| Crystal | Symmetry | Case | Theory | Remark | Calculated band gap [eV] | observed |
|---|---|---|---|---|---|---|
| sodium germanate | Cmc2$_1$ | (001) in-plane biaxial strain of +3% | GLLB-SC | - | 6.46 | - |
| B$_2$NAs | Imm2 | - | HSE06 | - | 0.00 | - |
| W-Co-Ni compound W$_2$CoNi | Pmmm | - | PW91 | - | 0.00 | - |
| strontium hydride bromide | P4/nmm | keeping the SrHI lattice | HSE06@PBE | - | 4.93 | - |
| aluminium phosphate | P6$_3$mc | (0001) in-plane biaxial strain of +2.4% | GLLB-SC | - | 9.61 | unstrained AlPO4 (phase not stated): optical gap 8.1 eV |
| strontium palladium oxide Sr$_2$PdO$_3$ | Immm | - | LDA | doubtful: the gap is so narrow that the bands may be crossed or inverted | 0.11 | - |
| ordered Cd$_{0.75}$Zn$_{0.25}$Te | Cm | - | LDA | - | 0.77 | - |
| titanium iridium oxide TiIr$_3$O$_8$ | P2/m | - | PBEsol | - | 0.00 | - |